Hf2ZrS6 (C2/m), -1.5% biaxial strain in the (001) plane | optB88-vdW | calculated direct gap E_g,dir 0.786 eV